Q: What does HSE06 hybrid DFT give for YGe3 [Cmcm] (at 8 GPa)?
A: The D(E) averaged from about 0.2 eV below to about 0.2 eV above E_F is 0.271 states/eV per atom.

Q: What does DFT-LDA give for Cu2ZnSnSe2Te2 [C2] (+1.5% uniaxial strain along [001])?
A: The D(E) averaged from about 0.2 eV below to about 0.2 eV above E_F is 0.107 states/eV per atom.

Task: estimate the HSE12s result for Sc3AsSeS [Imm2] (-1% biaxial strain in the (001) plane).
Answer: D(E) averaged from about 0.2 eV below to about 0.2 eV above E_F 0.356 states/eV per atom

Q: What does HSE06 hybrid DFT give for RuAl5 [P-3m1]?
A: The D(E) averaged from about 0.2 eV below to about 0.2 eV above E_F is 0.319 states/eV per atom.

Task: estimate the DFT (PBEsol) result for Ni5GaP [P4/mmm].
Answer: D(E) averaged from about 0.2 eV below to about 0.2 eV above E_F 0.179 states/eV per atom, G_H 99.79 GPa, aggregate Young's modulus Y (VRH) 258.7 GPa, single-crystal elastic constant C11 318.9 GPa, single-crystal elastic constant C12 163.1 GPa and single-crystal elastic constant C13 154.4 GPa

Task: estimate the DFT-LDA result for InAlPSb [P2_1/m] (-2% biaxial strain in the (001) plane).
Answer: D(E) averaged from about 0.2 eV below to about 0.2 eV above E_F 0.340 states/eV per atom

Task: estimate the r2SCAN meta-GGA result for Tl2Sc2Bi2S [I4/mmm].
Answer: D(E) averaged from about 0.2 eV below to about 0.2 eV above E_F 0.184 states/eV per atom

Q: What does DFT-LDA give for TaSe2 [R3m] (at 6 GPa)?
A: The D(E) averaged from about 0.2 eV below to about 0.2 eV above E_F is 0.746 states/eV per atom and the average v_F is 3.057 10⁵ m/s.

Q: What does r2SCAN meta-GGA give for In2ZnSiO4 [C2/m] (+4.5% biaxial strain in the (001) plane)?
A: The D(E) averaged from about 0.2 eV below to about 0.2 eV above E_F is 0.036 states/eV per atom, the strain energy is 46.57 meV atom⁻¹ and the mean in-plane stress (negative in compression) is 12.58 GPa.

Task: estimate the r2SCAN meta-GGA result for Ti4CrMoNi2 [P4/mmm].
Answer: D(E) averaged from about 0.2 eV below to about 0.2 eV above E_F 0.878 states/eV per atom, G_H 56.81 GPa, aggregate Young's modulus Y (VRH) 153.6 GPa, single-crystal elastic constant C11 255.2 GPa, single-crystal elastic constant C12 158.8 GPa and single-crystal elastic constant C13 109.2 GPa

Q: What does DFT-LDA give for RhLi7 [Fm-3m]?
A: The D(E) averaged from about 0.2 eV below to about 0.2 eV above E_F is 0.397 states/eV per atom.

Task: estimate the DFT (PBEsol) result for Ba2CoPtN [P4/mmm] (remark: not the ground state; doubtful).
Answer: D(E) averaged from about 0.2 eV below to about 0.2 eV above E_F 0.441 states/eV per atom, G_H 31.76 GPa, aggregate Young's modulus Y (VRH) 83.74 GPa, single-crystal elastic constant C11 124.5 GPa, single-crystal elastic constant C12 38.78 GPa and single-crystal elastic constant C13 31.55 GPa

Q: What does BEEF-vdW give for SrCaIrPtSn4 [Amm2] (-1% biaxial strain in the (001) plane)?
A: The D(E) averaged from about 0.2 eV below to about 0.2 eV above E_F is 0.396 states/eV per atom.

Task: estimate the r²SCAN+SOC result for Nb2VW3 [P4/mmm].
Answer: D(E) averaged from about 0.2 eV below to about 0.2 eV above E_F 0.690 states/eV per atom

Task: estimate the r2SCAN meta-GGA result for MnCrF6 [R-3] (on the lattice of CdCrF6).
Answer: D(E) averaged from about 0.2 eV below to about 0.2 eV above E_F 0.618 states/eV per atom, spin polarisation near the Fermi level 100 % and highest spin magnetic moment among all atomic sites 3.607 Bohr magnetons

Task: estimate the r2SCAN meta-GGA result for Hg4SnSe5 [R-3m] (remark: doubtful).
Answer: D(E) averaged from about 0.2 eV below to about 0.2 eV above E_F 0.261 states/eV per atom

Q: What does DFT-LDA give for Y4AsN2Se [P2/m]?
A: The D(E) averaged from about 0.2 eV below to about 0.2 eV above E_F is 0.247 states/eV per atom.

Q: What does DFT-LDA give for As4Te3 [R-3m] (+1.6% biaxial strain in the (0001) plane, other dimensions held)?
A: The D(E) averaged from about 0.2 eV below to about 0.2 eV above E_F is 0.058 states/eV per atom.

Q: What does r2SCAN meta-GGA give for Ag7Zn3 [C2/m] (-2% biaxial strain in the (001) plane)?
A: The D(E) averaged from about 0.2 eV below to about 0.2 eV above E_F is 0.237 states/eV per atom, the strain energy is 4.230 meV atom⁻¹ and the mean in-plane stress (negative in compression) is -2.278 GPa.

Q: What does DFT (PBEsol) give for Fe6AlSnC2 [Fm-3m]?
A: The D(E) averaged from about 0.2 eV below to about 0.2 eV above E_F is 1.129 states/eV per atom, the spin polarisation near the Fermi level is -36.34 %, the G_H is 151.5 GPa, the aggregate Young's modulus Y (VRH) is 380.8 GPa, the single-crystal elastic constant C11 is 516.1 GPa and the single-crystal elastic constant C12 is 132.8 GPa.

Task: estimate the DFT-LDA result for Sc3Cu2Zn [P4/mmm].
Answer: D(E) averaged from about 0.2 eV below to about 0.2 eV above E_F 0.778 states/eV per atom

Q: What does DFT (PBEsol) give for W2AuAl [I4/mmm]?
A: The D(E) averaged from about 0.2 eV below to about 0.2 eV above E_F is 0.652 states/eV per atom and the average v_F is 4.259 10⁵ m/s.

Task: estimate the TM result for Hf2Fe2In [P4/mbm] (on the lattice of Ti2Fe2In).
Answer: D(E) averaged from about 0.2 eV below to about 0.2 eV above E_F 0.700 states/eV per atom, spin polarisation near the Fermi level -15.83 % and highest spin magnetic moment among all atomic sites 1.383 Bohr magnetons

Q: What does DFT (PBEsol) give for NbIr2Co [Cmcm]?
A: The D(E) averaged from about 0.2 eV below to about 0.2 eV above E_F is 0.543 states/eV per atom.